Computed values

Crystal  System  Theory  Remark  Result
AlCl3 on suspended monolayer hexagonal BN  coverage 0.74 per nm², intact  HSE06-D3//r2SCAN+rVV10  not checked against measurements  adsorption energy (against half a free Al2Cl6 molecule) -0.16 eV
the reaction RuH2(PF3)4(g) + 4 O3(g) → Ru(s) + 4 POF3(g) + H2(g) + 4 O2(g)  -  ωB97M(2) with measured sublimation enthalpies  the same calculation in ωB97M-V missed its lab check  reaction enthalpy at 298 K -16.68 eV
unsupported 8-cation-layer HfO2 (100) slab cleaved from the tetragonal P42/nmc phase  indexed on a 3.6 × 3.6 × 5.2 Å cell, 2×1 cell, bare  r2SCAN+rVV10  not checked against measurements; the film left that phase as it relaxed, and what it became depends on the search  excess stress per face along the cell's 10.31 Å edge (positive if tensile) -7.73 N/m; excess stress per face perpendicular to the cell's 10.31 Å edge (positive if tensile) 10.79 N/m; magnitude of the shear excess stress per face along the cell's 10.31 Å edge 0.04 N/m
cleavage by aqueous HF of the Si–N bond of SiF2-NH in cyclic SiF2NH(SiH2NH)2, a cluster model for silicon nitride  3 further explicit waters, etchant at 1 mol/L, associative path  r2SCAN-D4/SMD//B3LYP-D4  this method missed its lab check; ωB97M-V's Si-N barriers are far below those from measured etch rates  Gibbs energy barrier at 25 °C (largest rise from the reactants or any minimum reached first) 45.5 kJ/mol; log10 of the Eyring rate per bond in s⁻¹ (25 °C, 1 mol/L of etchant) 4.8